Calculated properties

Formula, Space group, Case, Theory, Remark, Result
gas-phase dissociative ionization e⁻ + HfF(NMe2)2 → HfF(NMe2) + NMe2⁺ + 2 e⁻, -, -, PBE0-D3(BJ)//ωB97X-D3(BJ), "not checked against measurements; a ground state's spin is unsure; the ion is taken intact, though it has a lower isomer", minimum energy thermochemically required for the reaction at 0 K 12.56 eV
C, Fd-3m, "B on C's site, neutral, 1 unpaired electron", r²SCAN, "rough, as its electronic state depends on the k-points", B off-site displacement Δr 0.02 Å
"GaN(0001) 2×2 (N adatoms, H-covered)", -, "neutral B atom on Ga's site, lateral cell area of 1.05 nm²", r2SCAN+rVV10, this method missed its lab check; includes a rearrangement of the surface; the dopant has lost some of that site's bonds, segregation energy from the fifth atomic layer to the top atomic layer (a site that bears an adatom) (negative if favourable) 0.12 eV
fluorite cerium(IV) oxide, -, Sc_Ce defect, DD-RSH-CAM, a further charge may be stable; this method missed its lab check, most positive thermodynamically stable charge state 2 e; minimum stable charge q_min -1 e
thermal atomic layer deposition of TiAl on Al-terminated γ-TiAl(110) using Ti(N(CH3)2)4 followed by AlI3 and then H2, -, "doses: 10 Pa for 2 s then 100 Pa for 10 s then 100 Pa for 10 s, with 5 s purges", a mean-field microkinetic model on optB88-vdW//rev-vdW-DF2 (worse than guessing on published processes), "this model missed its lab check; the model has no sink for the precursor's carbon, so any that stays limits growth; saturation is unsure, as dense layers rebuild the surface; no growth of TiAl, with solid TiC favoured; that may be false, as this functional puts deposition too far uphill; not yet steady", net Al loading per cycle at T = 100 °C 0.011 atoms/nm²; net Ti loading per cycle at T = 100 °C -0.0084 atoms/nm²; net Al loading per cycle at T = 200 °C -0.013 atoms/nm²; net Ti loading per cycle at T = 200 °C -0.013 atoms/nm²
the fcc Cu(111) / 2 atomic planes of hcp Ru(0001) / fcc Cu(111) junction, -, "listed from the bottom up, matched at 13:12:13 surface cells, strained by up to 1.8%, each crystal's close-packed rows turned from the last one's by 16° then 16°, the two leads aligned", r²SCAN, an idealized interface, Bader charge per area on the lower Cu (positive = electron loss) 0.1 e/nm²; σ_Bader(Ru) -0.2 e/nm²; net Bader charge per unit area of the upper Cu 0.1 e/nm²
bare (111)-oriented rhodium surface, -, "N atom (in C2CoNO3; bonded to O and Co) of reacted Co(CO)3(NO) (split into C2CoNO3 (on Rh) and CO (on Rh)), surface concentration Γ = 1.01 nm⁻²", RPBE ΔSCF on r2SCAN+rVV10 geometries, "its lab check passed, but had no case like this; other products may be lower", "E_B(N 1s) (E_F = 0, calibrated to one experimental line) 400.02 eV"
supported Rh4 cluster on low-cristobalite SiO2(101) covered with OSiMe3 at 2.4 groups/nm² and OH at 2.4 groups/nm², -, "lowest-energy isomer identified, without surface reaction", rev-vdW-DF2, the same calculation in r2SCAN+rVV10 missed its lab check; an atom lies within the surface; may include a change of the surface itself; rests on an intact structure that is metastable against reacting with the surface, binding energy per atom relative to isolated adatoms (positive = bound) 1.37 eV; E_(N−1) + E_1 − E_N (adsorbed clusters and isolated adatom) 2.54 eV
inward hopping of N at the Al termination of Al3Ta(110), -, "1.4 × 10¹⁴ N atoms/cm², from the preferred adsorption site to the preferred site up to 2.15 Å below the surface", rev-vdW-DF2, not checked against measurements; a lower route may have been missed, overall classical barrier height (ZPE excluded) 1.74 eV; barrier zero-point correction ΔZPE -0.02 eV; ν_0(300 °C) 7.1e+12 s⁻¹
"C2H4 adsorbate on dimerized Si0.5Ge0.5(100), 2×1 reconstruction, every dimer atom carrying exactly one Cl", -, "coverage 0.82 per nm², reacted: 1 of its C on 1 Ge, 1 of its C on 1 Si, inserted into a surface bond, and in the surface 1 Ge-Si bond opened", RPBE-D3//r2SCAN+rVV10, not checked against measurements; one random arrangement of the alloy; other products may be lower, "reactive chemisorption energy, gas-phase reference (negative = exothermic) -0.24 eV"
wurtzite Al0.83Sc0.17N containing 4.17 at.% yttrium relative to total cations, -, "unstressed single-domain crystal, disorder represented by a single Al38Sc8Y2N48 quasirandom cell", PBEsol, not checked against measurements, "e33 2.06 C m⁻²; e31 -0.72 C m⁻²; e15 -0.33 C m⁻²; e31,eff of a substrate-clamped thin film -1.74 C m⁻²"
antipolar orthorhombic Pbca HfO2 with an uncompensated oxygen-vacancy concentration of 1.56% of O sites, -, "in its most stable orientation for a coherent match to the (001) plane of the polar polymorph under -2% biaxial strain, Hf32O63 supercell", r²SCAN, not checked against measurements, shortest cell edge in the pseudocubic setting 4.929 Å; intermediate pseudocubic lattice parameter 5.140 Å; longest pseudocubic lattice constant 5.233 Å
CH3C(N)NC* → CH3CN* + CN* on Al/Co-terminated CoAl(110), -, -, rev-vdW-DF2, not checked against measurements; the program warned about an electronic state, reaction energy at infinite separation of the adsorbed species -0.36 eV
a-Si3N4 surface at coverages of 4.3 nm⁻² for NH2 and 4.3 nm⁻² for NH, -, "C atom (in C4F5; bonded to 2 C and F; C-C 1.33 to 1.43 Å, C-F 1.37 Å) of reacted hexafluorobutadiene (split into C4F5 (on N) and F (on Si)), surface concentration Γ = 0.86 nm⁻²", HSE06 ΔSCF on r2SCAN+rVV10 geometries, "its lab check passed, but had no case like this; one small patch, and a learned potential made the glass; the surface is metastable, as it has a lower form; other products may be lower; less sure, as electrons probably drifted into a level that the hole pulls down", C 1s XPS binding energy referred to the vacuum level of the surface before adsorption and calibrated to a single measured peak 291.68 eV
amorphous In-Zn oxide (In:Zn = 1:3), -, "O atom (bonded to 2 In and 2 Zn; to 3 In and 2 Zn without the defect; 3.57 Å from the defect) at interstitial H (charge -1; as a hydroxyl; nearest metals Zn at 2.4 Å, Zn at 2.4 Å, In at 2.5 Å, In at 2.6 Å and Zn at 3.4 Å)", LAK on r2SCAN geometries, "such values missed their lab check; a learned potential made the glass; it may ionize in a larger cell; metals trap two of the electrons, and in HSE06 such forms are almost never as stable as charge +1", NQCC C_Q for ¹⁷O 1.25 MHz
polar orthorhombic (Pca21) HfO2 with Ga on 12.5% of the cation sites and Ta on 12.5% of the cation sites, -, "stress-free, one quasi-random Hf24Ga4Ta4O64 cell, uniform polarization reversal with oxygen crossing the cation planes, through Pbcm", HSE06 on r2SCAN+rVV10 geometries, -, computed E_g (at the transition state) 5.1 eV